| formula | symmetry | method | result |
|---|---|---|---|
| C₁₆H₁₂F₆N₂O₂Pd | No. 2 | r2SCAN+rVV10 | shortest H–C distance 1.08 angstrom; shortest C–O distance 1.28 angstrom; shortest N–C distance 1.34 angstrom; shortest C–F distance 1.35 angstrom; shortest C–C bond length 1.38 angstrom; shortest Pd–O distance 1.98 angstrom |
| InRh₃O₆ | No. 65 | r²SCAN | shortest Rh–O distance 1.94 angstrom; shortest In–O distance 2.19 angstrom |
| C₂₈H₂₀Cl₈N₄O₁₀ | No. 2 | r2SCAN+rVV10 | shortest C–H distance 1.08 angstrom; shortest O–N distance 1.22 angstrom; shortest C–C bond length 1.38 angstrom; shortest C–O distance 1.43 angstrom; shortest C–Cl distance 1.71 angstrom |
| Tl₂GeBr₂F₂ | No. 139 | r²SCAN | shortest Ge–F distance 2.27 angstrom; shortest Ge–Br distance 2.87 angstrom; shortest Tl–F distance 3.09 angstrom |
| C₁₃H₁₅N₃O₅ | No. 2 | r2SCAN+rVV10 | shortest H–O distance 0.98 angstrom; shortest H–N distance 1.01 angstrom; shortest C–H distance 1.08 angstrom; shortest C–O distance 1.25 angstrom; shortest C–N distance 1.33 angstrom; shortest C–C bond length 1.37 angstrom |
| Ag₆Zn₂Ga₃ | No. 166 | r²SCAN | shortest Ag–Zn distance 2.74 angstrom; shortest Ag–Ga distance 2.83 angstrom |
| NH₄CoPO₄·H₂O | No. 62 | r2SCAN+U+rVV10 | shortest H–O distance 0.98 angstrom; shortest N–H distance 1.03 angstrom; shortest P–O distance 1.52 angstrom; shortest Co–O distance 2.05 angstrom |
| ScZnIn₂ | No. 63 | r²SCAN | shortest In–In bond length 3.00 angstrom; shortest Sc–In distance 3.00 angstrom; shortest Zn–In distance 3.02 angstrom |
| Ba₂AuO₂Br | No. 166 | r2SCAN+rVV10 | shortest Au–O distance 2.00 angstrom; shortest Ba–O distance 2.56 angstrom; shortest Ba–Br distance 3.43 angstrom |
| P2O5 | P41212 | r²SCAN | shortest P–O distance 1.52 angstrom |
| Ca3Mg11 | Immm | r²SCAN | shortest Mg–Mg bond length 2.92 angstrom; shortest Ca–Mg distance 3.48 angstrom |
| La₆CoIrPt₂ | No. 146 | r²SCAN | shortest La–Co distance 2.79 angstrom; shortest La–Ir distance 2.87 angstrom; shortest La–Pt distance 2.97 angstrom |